Calculated properties

formula & case & method & remark & quadrupole coupling C_Q of ¹⁷O [MHz] \\
\hline
InGaZnO$_4$ (amorphous, low density, 4.75 g/cm³) & O atom (bonded to 2 In and 1 Ga; 3.99 Å from the defect) at an O vacancy holding one H (charge +1; as H on metal; the missing O was bonded to 1 Ga and 2 Zn; nearest metals Ga at 1.8 Å, Zn at 2.1 Å, Zn at 2.8 Å, In at 3.1 Å and Ga at 3.7 Å) & HSE06 on r2SCAN geometries & such values missed their lab check; a learned potential made the glass & 4.28 \\